Simulation summary

compound  case  functional  remark  net Ru growth per cycle (100 °C) [atoms/nm²]  net Ru growth per cycle (200 °C) [atoms/nm²]
ruthenium thermal ALD on Ru(0001), metal precursor RuH$_{2}$(PF$_{3}$)$_{4}$, co-reactant 1,3-C6H8 (1,3-cyclohexadiene)  doses: 10 Pa for 2 s then 100 Pa for 10 s, with 5 s purges, chd: 1,3-cyclohexadiene  a mean-field microkinetic model on r2SCAN+rVV10//rev-vdW-DF2 (worse than guessing on published processes)  this model missed its lab check; unlimited, CVD-like growth from an endless supply of gas, with solid C favoured; not yet steady  0.18  0.23